formula; space group; method; optical reflectivity R at 450 nm [%]; optical reflectivity R at 550 nm [%]; optical reflectivity R at 633 nm [%]; optical reflectivity R at 650 nm [%]
Hf8Pd3Cu; P4/mmm; r2SCAN meta-GGA; 54; 53; 59; 58
Y8P3OS4; R-3m; r2SCAN meta-GGA; 16; 8; 51; 57
Pr2AuP3; Pnma; r2SCAN meta-GGA; 46; 45; 44; 44
CsGa2Bi2; I4/mmm; r2SCAN+rVV10; 40; 41; 44; 45
Pd2TiGe; I4/mmm; r2SCAN meta-GGA; 51; 58; 57; 57
Sr6Au5Bi; Cmmm; r2SCAN meta-GGA; 38; 53; 57; 57
CaMg4Ga; Pmma; r2SCAN meta-GGA; 76; 73; 74; 73
Ca2Pd3Ge2; Pmma; r2SCAN meta-GGA; 46; 56; 64; 64
Sr2Pd4CuP3; P-4m2; r2SCAN meta-GGA; 44; 51; 47; 47
MgCoAl4; Pmma; r2SCAN meta-GGA; 63; 61; 60; 60
Y2PdAg; P21/m; r2SCAN meta-GGA; 43; 53; 55; 56
Mg5Pt6Zn; Immm; r2SCAN meta-GGA; 58; 66; 68; 69
YIr2Ge2; P4/nmm; r2SCAN meta-GGA; 43; 50; 53; 55
La2AgAuSi2; P-6m2; r2SCAN meta-GGA; 39; 40; 45; 45
Ca2NiPt2; Immm; r2SCAN meta-GGA; 48; 49; 50; 50
SrRh2Sb2; C2/m; r2SCAN meta-GGA; 42; 47; 48; 49